Calculated properties

We ran harmonic transition-state theory on RPBE//rev-vdW-DF2 on decomposition of surface-bound CN to atomic C and N on the aluminum-terminated (10$\bar{1}$1) facet of Ni$_{2}$Al$_{3}$ and found that its log₁₀ of the forward rate constant k$_{f}$ (s⁻¹) at 200 °C is -4.1, its log₁₀ of the forward rate constant k$_{f}$ (s⁻¹) at 300 °C is -1.1, its log₁₀ of the forward rate constant k$_{f}$ (s⁻¹) at 400 °C is 1.0 and its log10 of the backward rate constant in site⁻¹ s⁻¹ at 300 °C and unit coverages is -17.0. When Al(C$_{2}$H$_{5}$)F* → Al(C$_{2}$H$_{5}$)* + F* on Al/Ru-terminated RuAl(110) is calculated with harmonic transition-state theory on r2SCAN+rVV10//rev-vdW-DF2 (remark: the same calculation in rev-vdW-DF2 missed its lab check on barriers; the slab's lower magnetic state isn't used), the log₁₀ of the forward rate constant k$_{f}$ (s⁻¹) at 200 °C is 6.4, the log₁₀ of the forward rate constant k$_{f}$ (s⁻¹) at 300 °C is 7.7, the log₁₀ of the forward rate constant k$_{f}$ (s⁻¹) at 400 °C is 8.7 and the log10 of the backward rate constant in site⁻¹ s⁻¹ at 300 °C and unit coverages is 13.1.